[r²SCAN+rVV10] SiH2(NHtBu)2 adsorbed on a free monolayer of MoS2, with one top S in 16 missing, coverage 0.72 per nm², intact: adsorbate charge state from Bader charge analysis (net charge, electron gain negative) = 0.01 e, shift in the local vacuum level above the surface upon adsorption = -0.13 eV
[RPBE] Si-site Cl at the coincidence heterointerface of NiSi2(111) (Si termination) with TaN(0001) (WC prototype, Ta termination), one solute atom per 0.88 nm², matched at 7:12 surface cells, rotated by 10.9°, TaN strained by -1% and -1% (remark: the same calculation in r2SCAN missed its lab check; an idealized interface, with no sites tried inside the TaN; the conductor would break within itself first): Rice-Wang ΔW_sep per solute, solute retained on the cleaved NiSi2 surface (< 0 embrittling) = -1.95 eV
[ωB97X-D3(BJ)] gaseous PtH(acac)2(CH3), acac: acetylacetonate: permanent electric dipole moment (μ) = 2.56 D
[PBEsol ΔSCF on r²SCAN+rVV10 geometries] bare MgO (100) substrate, O atom (bonded to C; accepting an H bond from O) of intact adsorbed hexafluoroacetylacetone (enol), coverage 0.71 per nm² (remark: its lab check passed, but had no case like this; at best metastable, as a reacted form is lower; a bond of the surface opens): O 1s core ionization energy (relative to the vacuum level of the surface with no adsorbate, calibrated using one experimental peak) = 535.76 eV, O 1s BE shift from the substrate signal = 1.72 eV
[DFT (r2SCAN)] Al1 Sc1 (Pm-3m), Li diffusion via vacancies, on Sc's site, paired with a vacancy of Sc (remark: this method missed its lab check; the whole cell distorts, so it may depend on the cell's size; an upper bound): activation energy for diffusion with a frozen-in vacancy concentration = 1.73 eV
[transition-state theory on PBEsol] single nickel atom on the (110) face of iridium (remark: the same calculation in r2SCAN+rVV10 missed its lab check on barriers; the prefactor is assumed, and may be tenfold off): surface exchange rate per path for the adatom at 25 °C = 9.7e-12 s⁻¹, surface exchange rate per path for the adatom at 100 °C = 4.7e-07 s⁻¹, surface exchange rate per path for the adatom at 250 °C = 0.10 s⁻¹, surface exchange rate per path for the adatom at 400 °C = 92 s⁻¹
[r²SCAN+rVV10] hydroxylated m-HfO2(-111) with 2.3 terminal and 2.3 bridging OH groups per nm², band of the bend of OH bonded to Ga and Hf (mixed with the rock of CH3 bonded to C; the higher in wavenumber of 2 such; one mode per cell) at the reacting site after the step O-H* + GaEt3 → O-GaEt2* + C2H6, 1.3 nm² cell (remark: not checked against measurements; the product may have lower forms): IR intensity per cell from the dynamic dipole normal to the surface = 19 km/mol
[DFT (r2SCAN)] InGaZnO4:Sb (R3m) at a doping concentration of 4.9×10²⁰ cm⁻³ (4% of Zn replaced), crystal with Ga and Zn in separate layers, periodic array of neutral dopants, at the undoped r2SCAN lattice, site symmetry m (remark: not checked against measurements): relative c-axis expansion expected on cell optimization = 0.395 %, eigenstrain perpendicular to the c axis = 0.151 %, dopant-induced linear strain normalized to dopant density = 4.73 Å^3, calculated ΔEg from dopant-induced strain only = -0.031 eV